With r2SCAN+rVV10, we obtain for C12H36Br2P4Tc (I-42m) a gap slope with pressure of -6.8 meV/GPa, a calculated gap slope with log volume of 0.07 eV, a calculated least direct gap slope with log volume of 0.07 eV and a hydrostatic bulk modulus of 10.8 GPa.